r²SCAN run on monoclinic Pd4AuIn in C2/m, +1.6% biaxial strain in the (001) plane, other dimensions held finished: N(E) within ~0.2 eV of E_F = 0.433 states/eV per atom, strain energy E_s = 8.799 meV per atom, mean in-plane stress (negative in compression) = 5.279 GPa
r²SCAN run on NiCu6Zn in P4/mmm, +1.5% biaxial strain in the (001) plane, other dimensions held finished: mean nearest-neighbor separation = 2.542 Å, minimum first-shell coordination distance d_min of Ni = 2.530 Å, d_max from Ni to its first coordination shell = 2.581 Å